strontium selenate (I41/amd)
functional: G0W0+BSE
binding energy Eb of the lowest-energy direct exciton: 1.964 eV
refractive index at 589 nm including excitonic effects: 1.658

Ga3Al2P4N (R3m)
functional: MACE-MPA-0 (machine-learned potential)
C44: 37.11 GPa
polycrystalline Poisson's ratio ν (Hill average): 0.307
theoretical Vickers hardness (Hv, empirical model): 5.900 GPa
longitudinal acoustic velocity (polycrystalline average): 6.330 km s⁻¹
polycrystalline shear wave velocity: 3.340 km s⁻¹
Debye temperature (elastic): 416.5 K